formula  symmetry  case  method  remark  result
orthorhombic Ba3Ru2SnO9  Cmmm, No. 65  -  r²SCAN  -  density of states within about 0.4 eV of the Fermi level 0.207 states/eV per atom; spin polarisation near the Fermi level -61.07 %; largest spin moment on one atom 1.214 μB
hexagonal ordered Ta0.5Nb0.5C  P-6m2, No. 187  P-6m2 ordered phase, 25% dissimilar pairs  GGA-PBE  -  density of states within about 0.4 eV of the Fermi level 0.764 states/eV per atom
trigonal ZrSi5C3Ge3  P3m1, No. 156  -  GGA-PBEsol  -  density of states within about 0.4 eV of the Fermi level 0.223 states/eV per atom
tetragonal Sr3Ru2O5Br2  I4/mmm, No. 139  biaxially strained by -3% in the (001) plane  r²SCAN  -  density of states within about 0.4 eV of the Fermi level 0.570 states/eV per atom
TaMnB4  Pmmm  -  GGA-PBE  -  density of states within about 0.4 eV of the Fermi level 0.402 states/eV per atom; largest spin moment on one atom 2.188 μB
orthorhombic MnFe3Ni3Co  Pmm2, No. 25  at 6 GPa  GGA-PBEsol  -  density of states within about 0.4 eV of the Fermi level 1.244 states/eV per atom; spin polarisation near the Fermi level -23.28 %; largest spin moment on one atom 2.693 μB
orthorhombic V7WCN5  Amm2, No. 38  -  r²SCAN  -  density of states within about 0.4 eV of the Fermi level 0.532 states/eV per atom
tetragonal RbAgCuBr4  P4_2/mmc, No. 131  biaxially strained by +1% in the (100) plane  GGA-PBEsol  -  density of states within about 0.4 eV of the Fermi level 0.199 states/eV per atom; energy relative to the unstrained cell 0.604 meV/atom; mean in-plane stress, positive in tension 0.252 GPa
Sn5SbAs6  Cm  +0.5% biaxial strain in the (100) plane  GGA-PBE  -  density of states within about 0.4 eV of the Fermi level 0.395 states/eV per atom; energy relative to the unstrained cell 0.261 meV/atom; mean in-plane stress, positive in tension 0.291 GPa
tetragonal Ta5Ge3  I4/mcm, No. 140  biaxially strained by +1.5% in the (001) plane  rSCAN  -  density of states within about 0.4 eV of the Fermi level 0.369 states/eV per atom
tetragonal Ba3TaTi2O9  P4/mmm, No. 123  at 6 GPa  GGA-PBE  -  density of states within about 0.4 eV of the Fermi level 0.184 states/eV per atom
trigonal Ga3B3N5As  P3m1, No. 156  (0001) plane strained biaxially by +1.5%, remaining dimensions unchanged  rev-vdW-DF2  -  density of states within about 0.4 eV of the Fermi level 0.124 states/eV per atom; energy relative to the unstrained cell 5.693 meV/atom; mean in-plane stress, positive in tension 6.105 GPa
SrNbO3  Pnma  -  GGA-PBEsol  -  density of states within about 0.4 eV of the Fermi level 0.258 states/eV per atom
Zn4Ga7Al  Amm2  -  rSCAN  -  density of states within about 0.4 eV of the Fermi level 0.300 states/eV per atom
trigonal Zr3Mo3C2N4  P3m1, No. 156  -  GGA-PBE  -  density of states within about 0.4 eV of the Fermi level 0.462 states/eV per atom
rhombohedral RuFeO3  R3m, No. 160  -  vdW-DF-C09  -  density of states within about 0.4 eV of the Fermi level 0.800 states/eV per atom; largest spin moment on one atom 3.190 μB
NbSn3S2Se6  P3m1  -  r²SCAN  -  density of states within about 0.4 eV of the Fermi level 0.212 states/eV per atom
orthorhombic NbVW2Ge4Si4  Pmmm, No. 47  +6.75% shear deformation between [010] and [100]  GGA-PBE  -  density of states within about 0.4 eV of the Fermi level 0.302 states/eV per atom; energy relative to the unstrained cell 15.11 meV/atom; shear stress 5.388 GPa
tetragonal Co2PtNi9  P4/mmm, No. 123  -  GGA-PBE  -  density of states within about 0.4 eV of the Fermi level 1.441 states/eV per atom; spin polarisation near the Fermi level -66.36 %; largest spin moment on one atom 1.779 μB
delta-MoN  P6_3mc, No. 186  -  WC  -  density of states within about 0.4 eV of the Fermi level 0.409 states/eV per atom
cubic Ti3CoSi8  Pm-3m, No. 221  -  GGA-PBEsol  -  density of states within about 0.4 eV of the Fermi level 0.641 states/eV per atom; shear modulus (Hill average) 30.41 GPa; Young's modulus (Hill average) 83.37 GPa; elastic constant C11 130.0 GPa; elastic constant C12 96.08 GPa; elastic constant C44 44.95 GPa
orthorhombic ordered Sr0.25Ca0.75Si2  C222, No. 21  uniaxial strain ε = -2.4% along [010]  PBE+SOC  -  density of states within about 0.4 eV of the Fermi level 0.290 states/eV per atom
monoclinic Si6Ge3CSn2  Cm, No. 8  biaxially strained by -2.25% in the (001) plane  GGA-PBE  -  density of states within about 0.4 eV of the Fermi level 0.147 states/eV per atom; energy relative to the unstrained cell 9.162 meV/atom; mean in-plane stress, positive in tension -2.893 GPa
trigonal Au7In3Sn2Bi3  P3m1, No. 156  biaxially strained by -0.5% in the (0001) plane  GGA-PBE  -  density of states within about 0.4 eV of the Fermi level 0.427 states/eV per atom; energy relative to the unstrained cell 0.300 meV/atom; mean in-plane stress, positive in tension -0.167 GPa
orthorhombic Hf2GeNbO8  Amm2, No. 38  -  PW91  -  density of states within about 0.4 eV of the Fermi level 0.113 states/eV per atom
trigonal Mo3NbS4Se4  P3m1, No. 156  -  r²SCAN  doubtful  density of states within about 0.4 eV of the Fermi level 0.204 states/eV per atom
orthorhombic WMoC  Pnc2, No. 30  uniaxial strain ε = +1% along [100]  r²SCAN  -  density of states within about 0.4 eV of the Fermi level 0.501 states/eV per atom; energy relative to the unstrained cell 1.393 meV/atom; uniaxial stress, positive in tension 3.908 GPa
trigonal Ag2AuSn  P3m1, No. 156  at 8 GPa  r²SCAN  -  density of states within about 0.4 eV of the Fermi level 0.288 states/eV per atom
orthorhombic Co2Ge  Pnma, No. 62  biaxially strained by -1% in the (010) plane  GGA-PBE  -  density of states within about 0.4 eV of the Fermi level 1.001 states/eV per atom; spin polarisation near the Fermi level -18.56 %; largest spin moment on one atom 0.601 μB
trigonal TiW2NbS8  P3m1, No. 156  (0001) plane strained biaxially by +2%, remaining dimensions unchanged  PBE+D3(BJ)  -  density of states within about 0.4 eV of the Fermi level 0.313 states/eV per atom; energy relative to the unstrained cell 10.87 meV/atom; mean in-plane stress, positive in tension 4.928 GPa
trigonal Hf3SiNb2N6  P-3m1, No. 164  uniaxial strain ε = +0.5% along [11-20]  GGA-PBEsol  -  density of states within about 0.4 eV of the Fermi level 0.334 states/eV per atom; energy relative to the unstrained cell 0.212 meV/atom; uniaxial stress, positive in tension 1.339 GPa
trigonal Ti3Ta3Al2C4  P-3m1, No. 164  (11-20) plane strained biaxially by +1.6%, remaining dimensions unchanged  GGA-PBE  -  density of states within about 0.4 eV of the Fermi level 0.304 states/eV per atom; energy relative to the unstrained cell 8.342 meV/atom; mean in-plane stress, positive in tension 6.760 GPa